{"compound": "perovskite-type SrTiO3 co-doped on the Ti sublattice with 1 Ga and 1 Ta per 8 formula units", "system": "lowest arrangement found, stress-free, space group R3, pseudocubic axes a ≤ b ≤ c", "method": "PBEsol on r²SCAN+rVV10 geometries", "remark": "not checked against measurements", "⟨Z*aa⟩ of Sr [e]": 2.56, "mean Sr BEC along b [e]": 2.56, "mean Sr Born charge Z* parallel to the c axis [e]": 2.56, "⟨Z*aa⟩ of Ti [e]": 6.84, "mean Ti BEC along b [e]": 6.84, "mean Ti Born charge Z* parallel to the c axis [e]": 6.84}
{"compound": "clean Ru(0001) surface versus an a-SiO2 surface with 4.1 OH groups per nm²", "system": "initial uptake of bis(ethylcyclopentadienyl)ruthenium after the inhibitor butanoic acid (100 Pa; a full layer wherever it stays), precursor at 10 Pa", "method": "transition-state theory on rev-vdW-DF2//r²SCAN+rVV10 (no better than guessing on published processes)", "remark": "this method missed its lab check on sticking probabilities; first steps on ideal surfaces, not a film's selectivity; one patch of a glass that a learned potential made; the limits are for a further step that takes 1 s or no time; the slab has a lower form; this approach missed its lab check on selectivity; uptake on Ru(0001) is rough; uptake on SiO2 is rough", "lower limit of log10 of the uptake-rate ratio Ru(0001)/SiO2 at 150 °C": -4.9, "log10(uptake rate on Ru(0001) / uptake rate on SiO2) at 150 °C, upper limit": -3.0}